Computed values

[HSE06] Cd2HgTe3 in Cc: ΔE_f = -0.48 eV atom⁻¹
[LDA] La4YCu5 in P4/mmm, K substituting for La (14-fold site), 25% K: average DOS within approximately ±0.4 eV of the Fermi level = 0.893 states/eV per atom
[PBEsol] NiTe in I4/m, (100) surface, 4.5 Å film: average DOS within approximately ±0.2 eV of the Fermi level = 0.816 states/eV per atom
[r²SCAN] W3MoGe2Si6 in C2/m, Al substituting for Ge, 25% Al: average DOS within approximately ±0.4 eV of the Fermi level = 0.189 states/eV per atom